Calculated properties

shandite-type Ni3Sn2S2 (R-3m) / r²SCAN / superconducting Tc (mu* = 0.10) 0.44 K / superconducting Tc (mu* = 0.16) 0.00 K
B2 RhY / r²SCAN / superconducting Tc (mu* = 0.10) 0.00 K / superconducting Tc (mu* = 0.16) 0.00 K
Sc₃Se₂Si (C2/c, #15) / r²SCAN / superconducting Tc (mu* = 0.10) 0.00 K / superconducting Tc (mu* = 0.16) 0.00 K
ZnAl (R-3m) / r²SCAN / superconducting Tc (mu* = 0.10) 1.0 K / superconducting Tc (mu* = 0.16) 0.19 K
CaCu2Si2 (I4/mmm) / r²SCAN / superconducting Tc (mu* = 0.10) 0.00 K / superconducting Tc (mu* = 0.16) 0.00 K
LiBaGe2 (Pnma) / r²SCAN / superconducting Tc (mu* = 0.10) 0.00 K / superconducting Tc (mu* = 0.16) 0.00 K
scandium monotelluride (P6₃/mmc, #194) / r²SCAN / superconducting Tc (mu* = 0.10) 0.38 K / superconducting Tc (mu* = 0.16) 0.00 K
CuGa₄RhSc₂ (Amm2, #38) / r²SCAN / superconducting Tc (mu* = 0.10) 0.28 K / superconducting Tc (mu* = 0.16) 0.00 K
rock-salt YBi (Fm-3m) / r²SCAN / superconducting Tc (mu* = 0.10) 0.00 K / superconducting Tc (mu* = 0.16) 0.00 K
Pd₃S (Cmcm, #63) / r²SCAN / superconducting Tc (mu* = 0.10) 0.00 K / superconducting Tc (mu* = 0.16) 0.00 K
GaRhTh (P-62m, #189) / PBEsol with spin–orbit coupling / superconducting Tc (mu* = 0.10) 0.44 K / superconducting Tc (mu* = 0.16) 0.00 K
NiAs-type PtSb (P63/mmc) / PBEsol with spin–orbit coupling / superconducting Tc (mu* = 0.10) 2.2 K / superconducting Tc (mu* = 0.16) 1.0 K
AlC₂Hf₄Sn (P-6m2, #187) / PBEsol with spin–orbit coupling / superconducting Tc (mu* = 0.10) 0.00 K / superconducting Tc (mu* = 0.16) 0.00 K
N₅Sc₄Ti (I4/mmm, #139) / r²SCAN / superconducting Tc (mu* = 0.10) 1.4 K / superconducting Tc (mu* = 0.16) 0.18 K
Ag₂Si₂Sr (I4/mmm, #139) / r²SCAN / superconducting Tc (mu* = 0.10) 0.00 K / superconducting Tc (mu* = 0.16) 0.00 K
In₂NTi₂ (R-3m, #166) / r²SCAN / superconducting Tc (mu* = 0.10) 5.3 K / superconducting Tc (mu* = 0.16) 2.1 K